Computed values

tBuCOOH adsorbed on amorphous SiO2 with 4.1 F per nm², non-dissociative adsorption, θ = 0.69 nm⁻² / HSE06-D3//r²SCAN+rVV10 (remark: not checked against measurements; one small patch, and a learned potential made the glass; the surface is metastable, as it has a lower form) / adsorption energy (negative if bound): -0.64 eV